DFT results

monoclinic terbium tantalate in C2/c, (010) surface, 10.9-Å-thick slab by GGA-PBEsol -> highest spin moment of any atom 5.864 Bohr magnetons
NaRhSe$_{2}$ (sodium rhodium selenide) in #166 by GGA-PBEsol -> E$_{f}$ -0.7 eV atom⁻¹
TiAl3-type TaPd$_{3}$, Re atom occupying a Pd lattice site (site 1 of 2), 1 of 27 replaced by TM (remark: doubtful: it includes the strain energy of another functional's geometry) -> energy of substitution 1.5 eV
rock-salt TiN in Fm-3m by PBEsol+DMFT -> maximum dynamically screened moment of a d shell in the paramagnetic state 0.082 Bohr magnetons, largest instantaneous d-electron local moment 1.427 Bohr magnetons
(001) Zr$_{6}$N$_{2}$O surface in #58, t$_{film}$ = 19.5 Å by HISS (remark: doubtful: it includes the strain energy of another functional's geometry) -> γ$_{surf}$ 2.3 J/m^2
Ti3W2Zn in P4/mmm, (110) surface, 6.7 Å film by HSE06 hybrid DFT -> near-Fermi-level density of states (DOS, window half-width ≈ 0.2 eV) 0.806 states/eV per atom
Hf$_{2}$ScRh$_{2}$In$_{3}$ intermetallic in #40 by r2SCAN meta-GGA -> E$_{f}$ -0.7 eV atom⁻¹
Ba$_{3}$Sc$_{2}$ZrO$_{9}$ (barium scandium zirconium oxide) in #164, Y atom occupying a Sc lattice site, 1 of 4 replaced by BEEF-vdW (remark: doubtful: it includes the strain energy of another functional's geometry) -> energy of substitution 0.4 eV
La2LuScO6 in P-6m2, (11-20) surface, 5.6 Å film by HISS -> ionization potential (IP) 5.7 eV
1T'-tantalum(IV) telluride, I atom occupying a Te lattice site (site 2 of 3), 1 of 18 replaced by HSE12 (remark: doubtful: the cells may differ in a second way, such as a distortion that only some of them made, so their differences needn't come from the stated change) -> near-Fermi-level density of states (DOS, window half-width ≈ 0.4 eV) 0.234 states/eV per atom
kesterite-type Ag$_{2}$ZnGeSe$_{4}$, As atom occupying a Se lattice site, 1 of 16 replaced by HSE06 hybrid DFT -> calculated largest E$_{g}$ near the Fermi energy 0.727 eV, calculated HOMO-LUMO energy gap ΔE$_{HL}$ 0.727 eV, total spin moment per cell 1 Bohr magnetons, highest spin moment of any atom 0.315 Bohr magnetons
Ti$_{3}$Mo$_{3}$PtAl intermetallic in #146 by GGA-PBEsol -> near-Fermi-level density of states (DOS, window half-width ≈ 0.4 eV) 0.952 states/eV per atom
(100) ordered PbS$_{0.2}$Se$_{0.8}$ surface in #87, t$_{film}$ = 9.6 Å by GGA-PBEsol -> electron affinity 3.7 eV
CsPbAs (cesium lead arsenide) in #160, (010) surface, t$_{film}$ = 10.9 Å by DFT-LDA (remark: doubtful: it includes the strain energy of another functional's geometry) -> γ$_{surf}$ 0.4 J/m^2
Cd5Zn3Se8 in P3m1, neutral Se vacancy (site 1 of 8), 48-atom cell by HSE06 hybrid DFT -> average outward breathing displacement of the defect's nearest neighbours -0.341 Å, largest atomic shift in the host crystal 0.559 Å
Cu$_{4}$In$_{3}$Sn intermetallic in #25, Hg atom occupying an In lattice site (site 2 of 3), 1 of 12 replaced by GGA-PBEsol -> energy of substitution 0.3 eV
MgCd$_{2}$Sn$_{2}$Se$_{5}$ (magnesium cadmium tin selenide) in #160, (11-20) surface, t$_{film}$ = 6.1 Å by HSE06 hybrid DFT (remark: doubtful) -> electron affinity 4.4 eV
ZrSnS$_{2}$Te$_{2}$ in #6 by rVV10 -> near-Fermi-level density of states (DOS, window half-width ≈ 0.2 eV) 0.310 states/eV per atom, Voigt–Reuss–Hill shear modulus 11.08 GPa, polycrystalline Young's modulus (Hill) 29.26 GPa, Poisson's ratio (Voigt–Reuss–Hill average) 0.321
manganese monoselenide (MnSe) in #129, Bi atom occupying a Mn lattice site, 1 of 16 replaced by PET-OMat-S (machine-learned potential) (remark: doubtful: it includes the strain energy of another functional's geometry) -> energy of substitution 0.9 eV
In5Ga2P7 in R3m by BLYP -> calculated largest E$_{g}$ near the Fermi energy 0.617 eV, calculated HOMO-LUMO energy gap ΔE$_{HL}$ 0.617 eV
BaPdP in I41md by r2SCAN meta-GGA -> E$_{f}$ -1.0 eV atom⁻¹
Ca5As4P4 in C2/m, neutral Ca vacancy (site 2 of 3), 26-atom cell by r2SCAN meta-GGA -> average outward breathing displacement of the defect's nearest neighbours -0.012 Å, largest atomic shift in the host crystal 0.151 Å
Ba2Sn3O8 in C2/m by r2SCAN meta-GGA -> mean separation ⟨d⟩ between barium and its 6 closest neighbors 2.697 Å
ordered Cs$_{0.5}$Rb$_{0.5}$HCl$_{2}$ in #97 by GGA-PBEsol -> E$_{f}$ -1.3 eV atom⁻¹